First-principles data

Calculations on Ag2HgSiTe2Se2 (C2, monoclinic) with r2SCAN+rVV10 yield a vibrational free energy (50 K) of 22 meV/atom, a vibrational free energy (100 K) of 13 meV/atom, a vibrational free energy (200 K) of -18 meV/atom, a vibrational free energy (298 K) of -60 meV/atom, a vibrational free energy (600 K) of -233 meV/atom and a vibrational free energy (1000 K) of -521 meV/atom.

Calculations on Bi2CuIrO8 (Cmmm, orthorhombic) with r²SCAN yield a vibrational free energy (50 K) of 58 meV/atom, a vibrational free energy (100 K) of 56 meV/atom, a vibrational free energy (200 K) of 44 meV/atom, a vibrational free energy (298 K) of 25 meV/atom, a vibrational free energy (600 K) of -73 meV/atom and a vibrational free energy (1000 K) of -259 meV/atom.

Calculations on chalcopyrite AgAlSe2 (I-42d, tetragonal) with r²SCAN yield a vibrational free energy (50 K) of 30 meV/atom, a vibrational free energy (100 K) of 24 meV/atom, a vibrational free energy (200 K) of 0.0 meV/atom, a vibrational free energy (298 K) of -34 meV/atom, a vibrational free energy (600 K) of -181 meV/atom and a vibrational free energy (1000 K) of -436 meV/atom.

With r2SCAN+rVV10, we obtain for YbBr2 (Pbcn) a vibrational free energy (50 K) of 15 meV/atom, a vibrational free energy (100 K) of 6 meV/atom, a vibrational free energy (200 K) of -27 meV/atom, a vibrational free energy (298 K) of -73 meV/atom, a vibrational free energy (600 K) of -256 meV/atom and a vibrational free energy (1000 K) of -559 meV/atom.